Computed values

rhombohedral ordered Ga0.25Al0.75As0.75P0.25 (R3m) by r2SCAN meta-GGA → elastic Debye temperature 414.4 K